First-principles data

PBEsol ΔSCF on r²SCAN+rVV10 geometries predicts that a C atom (in C9H15Pt; bonded to 2 H and C, and to Ir of the surface) of the adsorbed product of the step Pt(MeCp)Me3 → C9H15Pt* + H* (Pt(MeCp)Me3 dissociates at a C-H bond of the ring's methyl) on bare Ir(111) surface (θ = 0.98 nm⁻²) (remark: its lab check passed, but had no case like this; the product may have lower forms) has an EB(C 1s) (EF = 0, calibrated to one experimental line) of 283.87 eV.